Calculated properties

* tetragonal Al2CuAuSe4 in I-4, #82, +3.38% shear strain between [100] and [001]: GGA-PBEsol lowest zone-centre optic mode frequency (negative when imaginary) 19.45 cm⁻¹
* tetragonal NbNaRb2O4 in I-42m, #121: SevenNet-l3i5+D3(BJ) (machine-learned potential) lowest zone-centre optic mode frequency (negative when imaginary) 62.19 cm⁻¹
* rhombohedral B5P3AsSb in R3m, #160, +1.8% shear strain between [1-100] and [0001]: PET-OMat-S (machine-learned potential) lowest zone-centre optic mode frequency (negative when imaginary) 88.47 cm⁻¹
* rhombohedral PbPdF6 in R-3, #148, +2% biaxial strain in the (0001) plane: HSE (remark: doubtful: it relaxed to a cell whose proportions differ from the given one's by over 8%) lowest zone-centre optic mode frequency (negative when imaginary) 49.51 cm⁻¹